DFT results

Crystal, Symmetry, Case, Functional, Remark, Result
reaction 3 IrF6(g) + 19 SiH2I2(g) → Ir3Si5(s) + 9/2 SiF4(g) + 19/2 SiI4(g) + 19 H2(g), -, -, ωB97M-V with measured sublimation enthalpies and rev-vdW-DF2's formation energy of the solid, this method missed its lab check, ΔHr at 298 K -51.61 eV
bare Co(0001), -, "ordered monolayer of the sulfonic acid C4H10O3S (R-SO3H → RSO3* + ½ H2, R = butyl), 3.81 molecules per nm², 1 per cell", optB88-vdW on rev-vdW-DF2 geometries, not checked against measurements; noisy by about 0.05 eV, substrate work function before coating 5.23 eV
reduced-density amorphous InGaZnO₄ (ρ = 4.75 g cm⁻³), -, "O atom (bonded to 1 Ga and 2 Zn; 2.65 Å from the defect) at an O vacancy holding two H (charge +2; as one H on metal and a hydroxyl; the missing O was bonded to 1 In and 3 Zn; nearest metals Zn at 1.9 Å, In at 1.9 Å, Zn at 2.0 Å, Zn at 3.1 Å and Zn at 3.2 Å)", r2SCAN, such values missed their lab check; a learned potential made the glass, ¹⁷O quadrupole coupling C_Q (eQV_zz/h) 4.96 MHz; electric field gradient asymmetry parameter 0.41
unimolecular decomposition of the isolated SiF₃(NH₃) cation to SiF₃ + NH₃⁺, -, -, ωB97M-V//ωB97X-D3(BJ), not checked against measurements, ΔE of dissociation at 0 K 5.15 eV
clean W(110), -, "tetraisopropoxohafnium adsorbed, 1.48 nm² of surface per supercell", optB88-vdW//r2SCAN+rVV10, not checked against measurements, non-dissociative adsorption energy (negative if bound) -3.57 eV
C, Fd3̄m, "zinc substitutional, lowest-energy structure taken separately for each charge", HSE06, the spin is unsure, "ΔE^f (q = 0, hydrostatic, ΔV/V0 = -1.5%) 443 meV; ΔE^f (q = 0, hydrostatic, ΔV/V0 = +1.5%) -434 meV; change in defect formation energy at -2% biaxial strain in the (001) plane, most favorable orientation, charge state 0 829 meV; change in defect formation energy at +2% biaxial strain in the (001) plane, most favorable orientation, charge state 0 -1129 meV; ΔE_form (-1% strain, uniaxial stress ∥ [110], q = 0, most stable orientation) 215 meV; ΔE_form (+1% strain, uniaxial stress ∥ [110], q = 0, most stable orientation) -340 meV"
a shorted capacitor of tetragonal (P4mm) KNbO3 (001) between Ir-ended IrAl(001) electrodes, -, "17 cation planes thick, ending in KO, CsCl-type IrAl strained to fit the film, abrupt single-domain model", PBEsol on r2SCAN+rVV10 geometries, "the same calculation in HSE06 missed its lab check; the electrode is strained by up to 6.1%; sensitive to the k-mesh; carriers spilled into the film in r2SCAN+rVV10, so barriers and fields reflect a pinned band edge, not the interface", conduction-band offset from the electrode Fermi level (P away from the interface) 0.36 eV; electron barrier height for polarization directed toward the interface -0.33 eV; EF − EV at the interface that the polarisation points away from 1.19 eV; Schottky barrier for holes ΦBp (P toward the contact) 1.87 eV
BN, F4̄3m, "sulfur substituting for nitrogen, charge +1, atom: B with 3 N at 1.53 Å and 1 S at 1.78 Å, 1.8 Å from the defect", PBEsol ΔSCF on r2SCAN geometries, "such values missed their lab check, which had only other elements", ΔBE(B 1s) vs. defect-free bulk 0.59 eV
single gas-phase pair of neutral Ne and Zn atoms, -, "lowest state found, E_int/Vnn, with Vnn the nuclear repulsion energy", scalar-relativistic r2SCAN, not checked against measurements, V(r)/[Z₁Z₂e²/(4πε₀r)] at a separation of 0.15 Å 0.351; V(r)/[Z₁Z₂e²/(4πε₀r)] at a separation of 0.2 Å 0.267; V(r)/[Z₁Z₂e²/(4πε₀r)] at a separation of 0.25 Å 0.212; V(r)/[Z₁Z₂e²/(4πε₀r)] at a separation of 0.3 Å 0.169; V(r)/[Z₁Z₂e²/(4πε₀r)] at a separation of 0.35 Å 0.133; V(r)/[Z₁Z₂e²/(4πε₀r)] at a separation of 0.4 Å 0.105
wurtzite GaN, P6₃mc, "interstitial nickel atom, total spin moment of 2 μB in the +2 charge state and 1 μB in the +1 charge state", HISS, such values missed their lab check, "Eem for electron capture at q = +2 (vertical, if radiative) 1.64 eV; vertical excitation energy from the defect level to the CBM, initial charge state +1 3.59 eV; vertical emission energy for radiative capture of a hole by the defect in charge state +1 0.47 eV; vertical optical ionization energy, hole to the valence band, initial charge state +2 2.42 eV"
an O vacancy in amorphous In-Ga-Zn oxide (In:Ga:Zn = 1:4:1), -, 174-atom sample no. 8, r2SCAN + transition-state theory, a learned potential made the glass; not checked against measurements, "activation energy of diffusion for the defect in the +2 charge state, 100–400 °C 1.07 eV; log₁₀(D₀ / cm² s⁻¹) for charge state +2, 100–400 °C -1.7"
Ti(CH3)(NH3)Cl3 adsorbed on N/Ti-terminated TiN(100), -, -, rev-vdW-DF2, -, maximum Ti-Cl bond length within the adsorbate 2.48 Å; titanium–nitrogen bond length in the adsorbate 2.31 Å
amorphous SiO₂ surface with an OH density of 4.1 nm⁻², -, "GeH4 adsorbed, supercell area 1.45 nm², p_gas = 10 Pa", transition-state theory on ωB97M-V//r2SCAN+rVV10, not checked against measurements; one patch of a glass that a learned potential made; the reference surface relaxed to a lower form; the slab has a lower form, "log10 of the equilibrium fractional coverage by the intact molecule at 250 °C, ignoring reactions -7.4"
zinc-blende GaAs, F4̄3m, "chlorine substituting for arsenic, charge +2, atom: As with 4 Ga at 2.41 to 2.48 Å, 4.1 Å from the defect", r2SCAN ΔSCF, such values missed their lab check; one k-point can split like atoms by about 0.3 eV, "ΔBE(As 3d) vs. defect-free bulk 0.54 eV; As 3d BE shift due to initial-state effects, relative to the perfect lattice 0.54 eV; core-hole screening component of the arsenic 3d XPS chemical shift vs. the defect-free crystal 0.00 eV"
"Ge-terminated Si(001)-(2×1), clean apart from the reaction site, with Ge as the top atomic layer", -, "reaction SiH2Cl* → SiHCl* + H* (decomposition of an adsorbed fragment; the group's H moves to a surface Ge atom that is three or more bonds from its site, and its Si atom bonds to a surface Ge atom that is three or more bonds from its site) at the two atoms of one dimer (Ge-SiH2Cl and Ge-Cl), slab model with a 2.36 nm² lateral cell", r2SCAN+rVV10, -, change in activation barrier due to zero-point energy -0.05 eV
AlCl₃ adsorbed on single-layer MoS₂ without a substrate, -, "adsorbed without dissociation, 0.72/nm²", HSE06-D3//r2SCAN+rVV10, not checked against measurements, energy of adsorption from half an isolated Al₂Cl₆ molecule -0.38 eV
hcp Ru(0001) / about 10 Å of melt-quenched W₂N / hcp Ru(0001) junction, -, "best of 3 small samples by total energy, bottom/middle/top order, close-packed rows ∥ close-packed rows", LAK + Landauer transport, the same calculation in r2SCAN missed its lab check on sharp joins of pure metals; a learned potential made the glass, areal resistance 3.11 fΩ m²; electron reflection coefficient R (mean) 84.1 %; G/A (Landauer) 0.2700 ×10¹⁵ S/m²
pristine W(110) compared with an amorphous Si₃N₄ surface carrying 4.3 NH₂ and 4.3 NH groups per nm², -, "initial uptake of Mo(CO)6 after the inhibitor bis(dimethylamino)dimethylsilane (100 Pa; a layer with a one-molecule gap in each cell wherever it stays), P_prec = 10 Pa", transition-state theory on optB88-vdW//r2SCAN+rVV10 (no better than guessing on published processes), "r2SCAN+rVV10 missed its lab check on sticking probabilities; first steps on ideal surfaces, not a film's selectivity; one patch of a glass that a learned potential made; the slab has a lower form; this approach missed its lab check on selectivity; uptake on W(110) may be too high", orders of magnitude by which uptake on W(110) is faster than on Si₃N₄ at 150 °C 10.4; orders of magnitude by which uptake on W(110) is faster than on Si₃N₄ at 250 °C 9.2; orders of magnitude by which uptake on W(110) is faster than on Si₃N₄ at 350 °C 8.4
clean Ru(0001), -, "band of the symmetric Si-C stretch of CH3 bonded to Ru and Si (mixed with the skeletal bend at Ru bonded to C, 9 Ru and Si; one mode per cell) at the reacting site before the step Cl* + SiMe3* → SiMe3Cl (earlier: SiMe3Cl dissociates at its bond to Cl), computational cell 1.0 nm² in area", r2SCAN+rVV10, such values missed their lab check in r2SCAN+rVV10, harmonic frequency 577 cm-1; harmonic wavenumber with deuterium substituted for hydrogen 539 cm-1
amorphous indium gallium zinc oxide with an atomic ratio of In:Ga:Zn = 4:2:3, -, "O atom (bonded to 2 In and 2 Zn at 1.96 to 2.12 Å), quenched sample no. 4, free of defects", r2SCAN with semicore states, such values missed their lab check; a learned potential made the glass, ¹⁷O quadrupole coupling C_Q (eQV_zz/h) -1.59 MHz
"Si–C bond scission in SiF₃-CH₃, a molecular model of low-k organosilicate glass, via acidic hydrolysis with H₃O⁺ in water", -, "no further explicit waters, etchant at 1 mol/L, direct path with no adduct", r2SCAN-D4/SMD//B3LYP-D4, "this method missed its lab check; with so few waters the separated reactants lie too high, so the etchant seems too reactive", "effective activation Gibbs energy at 25 °C (maximum rise above the lowest preceding minimum, reactants included) 175.7 kJ/mol; log10 of the reaction rate per bond in 1/s from the Eyring equation at 25 °C with 1 M etchant -18.0"
free-standing (1̄11) slab of monoclinic (P21/c) HfO₂ with 5 cation layers, -, 6 H₂O adsorbed on each surface per 44 Å² cell, r2SCAN+rVV10, not checked against measurements, surface stress component parallel to the 6.69 Å lattice vector (positive = tensile) 0.74 N/m; in-plane surface stress normal to the 6.69 Å lattice vector (positive = tensile) 1.10 N/m; unsigned shear surface stress along the cell's 6.69 Å side 0.21 N/m
Si(100)-(2×1):H with one H on each dimer atom, -, "etch step F2(g) → 2 F (together on a further Si), with the surface's Si-Si and Si-H parted (the first reaction of F2 near the Si-Si dimer bond of (*Si)2(*SiH)SiF), periodic surface cell, 1.18 nm² in area", RPBE//r2SCAN+rVV10, not checked against measurements; other bonds change too, energy change from the separated reactants to the product -6.56 eV
gaseous CF3CFCF, -, -, ωB97M-V//ωB97X-D3(BJ), not checked against measurements, adiabatic electron affinity 2.86 eV
single gas-phase pair of neutral Be and Tl atoms, -, "lowest-energy state found, zero impact parameter, as a function of c.m. collision energy", scalar-relativistic Hartree-Fock, "not checked against measurements; lacks spin-orbit coupling, which matters here", minimum approach distance at an energy of 1 eV 2.045 Å; minimum approach distance at an energy of 3 eV 1.752 Å; minimum approach distance at an energy of 10 eV 1.422 Å; minimum approach distance at an energy of 30 eV 1.130 Å; minimum approach distance at an energy of 100 eV 0.845 Å; minimum approach distance at an energy of 300 eV 0.616 Å
SiF₂I(a) → SiFI(a) + F(a) on the Si-terminated (112) face of the tetragonal polymorph of MoSi₂, -, -, harmonic transition-state theory on RPBE//rev-vdW-DF2, "only an estimate, as no saddle converged", "log10(k1/s⁻¹), forward step, T = 200 °C 6.6; log10(k1/s⁻¹), forward step, T = 300 °C 7.6; log10(k1/s⁻¹), forward step, T = 400 °C 8.3; log10(k_rev/s⁻¹) at 300 °C, per site at unit coverages 7.4"
interstitial H at the Σ3 (111)[1-10] symmetric tilt grain boundary in CsCl-type RhAl, -, one solute atom per 0.61 nm², RPBE, not checked against measurements; the fracture surfaces are metastable, "Rice-Wang change in cleavage work per impurity atom (negative when embrittling), impurity at its minimum-energy site on either cleaved surface -1.12 eV"
gas-phase dissociative ionization e⁻ + NHMe → CH3 + NH⁺ + 2 e⁻, -, parent molecule: methylaminyl radical, CCSD(T)//ωB97X-D3(BJ), not checked against measurements; a ground state's spin is unsure; spin-contaminated, thermochemical reaction threshold ΔE(0 K) 16.73 eV
the reaction WBr5* + SiCl3* → WBr4* + SiBrCl3* on Si-terminated tetragonal WSi2(112), -, -, RPBE//rev-vdW-DF2, further bonds break past the saddle, activation barrier with respect to the separately adsorbed reactants 1.98 eV
wurtzite GaN with 8.33% Ca and 4.17% Ta on the cation sublattice, -, "relaxed lattice parameters and positions (zero stress), one Ga₄₂Ca₄Ta₂N₄₈ SQS, no configurational averaging", r2SCAN, not checked against measurements, lattice constant a 3.247 Å; c 5.233 Å
the gas-phase reaction ZnMe(tBu) → ZnHMe + Me2C=CH2, -, -, transition-state theory on ωB97M-V//PBE0-D3(BJ), not checked against measurements, log10 of the HPL rate constant k∞ in s⁻¹ at 200 °C -8.1; log10 of the HPL rate constant k∞ in s⁻¹ at 300 °C -4.3; log10 of the HPL rate constant k∞ in s⁻¹ at 400 °C -1.5
an isolated pair of neutral Ne and I atoms, -, "lowest electronic state found, classical scattering by the repulsive part of the potential, I striking Ne at rest, by laboratory energy", scalar-relativistic r2SCAN, not checked against measurements, nuclear stopping cross section per target atom at a projectile energy of 729 eV 603 eV Å²; nuclear stopping cross section per target atom at a projectile energy of 2187 eV 1100 eV Å²; nuclear stopping cross section per target atom at a projectile energy of 7289 eV 1800 eV Å²; nuclear stopping cross section per target atom at a projectile energy of 21866 eV 2530 eV Å²